First-principles data

| compound | symmetry | case | functional | remark | result |
|---|---|---|---|---|---|
| asymmetric 52.2° grain boundary (5 -11 3)/(-5 -9 7) (Σ31) in fcc Ir | - | - | r2SCAN | - | largest interstitial void radius (void center to nearest nucleus) 2.25 angstrom |
| alpha-Al2O3 | R-3c, rhombohedral | Cd at the Al position (Cd_Al), N↑ − N↓ equivalent to 1 μB at q = 0 and 0 μB at q = -1 | r2SCAN + one-dimensional multiphonon theory with HSE06 coupling | from an extrapolated curve; other routes probably dominate; depends on where the coupling is taken; such values missed their lab check badly, and real capture can be far faster | direct MPE hole capture cross section at 300 K (initial charge -1) 1.5e-14 cm² |
| amorphous In-Ga-Zn oxide (In:Ga:Zn = 4:1:1) | - | In atom (neighbours O at 2.04, 2.05, 2.05 and 2.09 Å; nearest metal Zn at 3.24 Å; 4.51 Å from the defect) at an O vacancy (charge +1; the missing O was bonded to 1 In, 1 Ga and 2 Zn; nearest metals Ga at 1.7 Å, Zn at 2.3 Å, In at 2.4 Å, Zn at 2.5 Å and Zn at 3.3 Å) | LAK on r2SCAN geometries | not checked against measurements; a learned potential made the glass; it may ionize in a larger cell; the isotropic part lacks core polarization; this form is never the stable one in HSE06 | ¹¹⁵In isotropic hyperfine coupling constant 41.6 MHz; ¹¹⁵In hyperfine coupling tensor principal component (smallest in magnitude) 40.1 MHz; ¹¹⁵In HFCC (intermediate-magnitude principal component) 40.3 MHz; ¹¹⁵In A-tensor principal value (largest by absolute value) 44.4 MHz |
| isolated neutral Rh–Re atom pair | - | lowest potential curve found, separated-atom asymptote set to zero | scalar-relativistic CCSD(T) | not checked against measurements; lacks spin-orbit coupling, which matters here | interaction energy ΔE_int at 1.8 Å 1.021 eV |
| conversion of adsorbed CH3CNC and adsorbed oxygen into adsorbed CH2CNC and adsorbed OH on Ru(0001) | - | - | rev-vdW-DF2 | - | length of the breaking C-H bond in the transition state 1.45 angstrom; TS H···O distance (bond formation) 1.24 angstrom; magnitude of the imaginary vibrational wavenumber at the saddle point, slab kept rigid 1401 cm^-1; net Bader charge on the adsorbate in the activated complex -1.55 e; zero-point energy contribution to the forward activation barrier -0.14 eV |
| Pt | Fm-3m | F trapped at a vacancy, F next to 12 Pt | r2SCAN | run without spin, though r2SCAN would give the crystal moments | Bader charge on F -0.67 e; fluorine atomic volume V from Bader partitioning 9.5 Å^3 |
| amorphous In-Ga-Zn-O (In:Ga:Zn = 3:1:1) | - | O atom (bonded to 2 In and 1 Zn at 1.94 to 2.14 Å), no defects, quench #1 | HSE06 on r2SCAN geometries | such values missed their lab check; a learned potential made the glass | ¹⁷O QCC (C_Q) -5.33 MHz |
| the gas-phase dissociative electron attachment e⁻ + HfF4(C2H4) → HfF3(C2H4)⁻ + F | - | - | PBE0-D3(BJ)//ωB97X-D3(BJ) | not checked against measurements | thermodynamic energy threshold E_thr at 0 K 4.05 eV |
| a-Al2O3 film on a-InGaZnO4 | - | interface-1 | r2SCAN | one small model of the interface; the same calculation in HSE06 missed its lab check | valence-band-edge difference, amorphous InGaZnO4 minus amorphous Al2O3 -0.36 eV; ΔEC = EC(a-Al2O3) − EC(a-InGaZnO4) 3.22 eV |
| gas-phase abstraction Ir(EtCp)(chd) + CH3 → Ir(cyclo[C(CHCH3)CHCHCHCH])(chd) + CH4 | - | chd: 1,3-cyclohexadiene | transition-state theory with Eckart tunneling on r2SCAN-D4//ωB97X-D3(BJ) | not checked against measurements | base-10 logarithm of the limiting high-pressure rate constant k∞ in cm³ molecule⁻¹ s⁻¹ at 100 °C -15.8; base-10 logarithm of the limiting high-pressure rate constant k∞ in cm³ molecule⁻¹ s⁻¹ at 200 °C -15.4; base-10 logarithm of the limiting high-pressure rate constant k∞ in cm³ molecule⁻¹ s⁻¹ at 300 °C -15.0; base-10 logarithm of the limiting high-pressure rate constant k∞ in cm³ molecule⁻¹ s⁻¹ at 400 °C -14.7 |
| Au | Fm-3m | free-standing 0.44 nm thick (110) film, 3 atomic layers, 300 K, current along [001] | r2SCAN | not checked against measurements | ballistic conductance per unit width for a Fermi level shift of -0.2 eV 4.77 G₀/nm; ballistic conductance per unit width for a Fermi level shift of -0.1 eV 4.91 G₀/nm; ballistic conductance per unit width for a Fermi level shift of +0.1 eV 5.14 G₀/nm; ballistic conductance per unit width for a Fermi level shift of +0.2 eV 5.20 G₀/nm |
| single-layer Ga2S3 with an α-In2Se3-type structure | - | at +4% biaxial strain, in a form with sixfold metals and the middle anion moved along a lattice vector, on the polar form's lattice | r2SCAN | not checked against measurements | relative energy with respect to the polar structure -13.82 meV per 5-atom cell |
| surface reaction TiCl4(ads) + H(ads) → TiCl3(ads) + HCl(ads) on Si-terminated TiSi(210) (lattice parameters b < c < a) | - | - | harmonic transition-state theory on r2SCAN+rVV10//rev-vdW-DF2 | the same calculation in rev-vdW-DF2 missed its lab check on barriers | log10 of the forward rate constant in s⁻¹ at 200 °C, per site at unit coverages -1.9; log10 of the forward rate constant in s⁻¹ at 300 °C, per site at unit coverages 0.8; log10 of the forward rate constant in s⁻¹ at 400 °C, per site at unit coverages 2.7; lg(k_rev/s⁻¹) at 300 °C, site-normalised, unit coverages 9.1 |
| non-crystalline InGaZnO4 formed by cooling at 270 kelvin per picosecond | - | O atom (neighbours Ga at 1.83 Å (which has 4 O), Ga at 1.87 Å (4 O), In at 2.16 Å (5 O); 2.41 Å from the defect) at an O vacancy (charge +2; the missing O was bonded to 3 In and 1 Ga; nearest metals In at 2.2 Å, In at 2.3 Å, Ga at 2.3 Å, In at 2.7 Å and In at 3.4 Å) | r2SCAN with a full core hole | such values missed their lab check; a learned potential made the glass; the structure isn't a minimum in HSE06 | O K-edge NEXAFS onset shift referenced to the same atom without the defect 0.30 eV; O K-edge XANES centroid shift (same atom, with defect minus without) -0.14 eV |
| *SiHI → *SiI + *H on Mo5Si3(110) (Si-terminated) | - | - | r2SCAN+rVV10//rev-vdW-DF2 | the same calculation in rev-vdW-DF2 missed its lab check | energy barrier for the surface reaction from the adsorbed initial state 0.44 eV |
| H3PO4-mediated Si–O bond scission in the SiO2 model cluster Si(OH)3-OSiH3 in water | - | associative pathway, 3 additional explicit waters, etchant concentration 1 mol/L | r2SCAN-D4/SMD//B3LYP-D4 | this method missed its lab check | Δ‡G at 25 °C (greatest increase from the reactants or any preceding local minimum) 65.6 kJ mol⁻¹; log10 of the Eyring rate constant per bond (s⁻¹) at 25 °C and 1 M etchant 1.3 |